Computed values

| crystal | symmetry | case | theory | remark | result |
|---|---|---|---|---|---|
| FeIn3Ti2O10 | P21 | (100) surface plane, terminated by O over O and 2 O, from the bulk band edges | HSE06 | - | electron affinity (EA) 3.79 eV |
| SnGeO4 | Cmmm | - | r2SCAN with HSE06 band edges | - | Fermi-level limit for hole doping measured upward from the top of the valence band 0.93 eV; depth of the n-type pinning level below EC -1.80 eV |
| SrBiO3 | P21/c | neutral oxygen vacancy defect, 4e site (0.23, 0.69, 0.45), under O-rich conditions | r2SCAN | - | energy of formation 1.78 eV |
| YOAt | P4/nmm | - | HSE06 | - | calculated band gap of the monolayer 3.76 eV |
| zinc-blende cadmium(II) telluride | F-43m | chlorine atom occupying a tellurium lattice site next to a chlorine atom occupying a tellurium lattice site | HSE06 | the host may rearrange around Cl_Te–Cl_Te(0) | complex binding energy (isolated defects minus complex) for Cl_{Te}^• + Cl_{Te}^• + 2 e⁻ → (Cl_{Te}–Cl_{Te})^× 0.22 eV |
| β-gallium sesquioxide | - | carbon atom occupying an oxygen lattice site next to a zirconium atom occupying a gallium lattice site | PBE0 | C_O–Zr_Ga(+4) has rearranged away from the named sites; C_O–Zr_Ga(+4) may not be converged | complex binding energy (isolated defects minus complex) for C_{O}^••• + Zr_{Ga}^• → (C_{O}–Zr_{Ga})^•••• -1.03 eV |
| MoCo3Al2 | P4/mmm | (100) surface plane, terminated by half a plane of Co over MoAl2 | r2SCAN | - | work function Φ 4.15 eV |
| KBiP2S7 | P21/c | (100) surface plane, terminated by KS2 over S, from the bulk band edges | HSE06 | - | electron affinity (EA) 2.89 eV |
| alpha-tin(II) oxide | P4/nmm | fluorine atom occupying an oxygen lattice site next to a sodium atom occupying a tin lattice site | HSE06 | - | complex binding energy (isolated defects minus complex) for Fermi level at the valence band maximum 0.54 eV; complex binding energy (isolated defects minus complex) for Fermi level in the middle of the gap 0.54 eV; complex binding energy (isolated defects minus complex) for Fermi level at the conduction band minimum 0.54 eV; complex binding energy (isolated defects minus complex) for neutral pair from neutral constituents 1.16 eV |
| 3C-SiC | F-43m | Al on Si's site next to P on Si's site | HSE06 | - | complex binding energy (isolated defects minus complex) for Fermi level in the middle of the gap 0.49 eV; complex binding energy (isolated defects minus complex) for Fermi level at the conduction band minimum 0.49 eV |
| MgBeS2 | I-42d | self-trapped hole | r2SCAN | - | level position above the VBM 0.79 eV; structural distortion energy ΔE_dist 0.79 eV; hopping barrier 0.00 eV |
| Ge2P2S6 | Pc | selenium atom occupying a sulfur lattice site, on the 2a site, fractional coordinates 0.2, 0.07, 0.34 | HSE06 | - | (+2/0) defect level above the top of the valence band 0.36 eV; (+2/0) defect level below the bottom of the conduction band 2.53 eV; (0/−2) defect level above the top of the valence band 2.21 eV; (0/−2) defect level below the bottom of the conduction band 0.69 eV |
| Mn5Ge3 | P63/mcm | (0001) surface plane, terminated by half a plane of Mn over Mn3Ge3 | r2SCAN | - | isotropic part of the surface stress tensor (positive for tension) 0.4 N/m |
| CuNbO3 | C2/m | tungsten atom occupying a niobium lattice site, 4i site at (0.25, 0, 0.73) | HSE06 | further charges may be stable | (+1/0) defect level above the top of the valence band 1.43 eV; (+1/0) defect level below the bottom of the conduction band 0.77 eV |
| Sc2Ti2N3 | C2/m | (20-1) surface plane, terminated by Sc over N | r2SCAN | - | surface energy σ 2.42 J m-2 |
| half-Heusler TiPtGe | F-43m | (110) surface plane, terminated by TiPtGe over TiPtGe, from the bulk band edges | r2SCAN | - | VBM depth below vacuum 4.63 eV |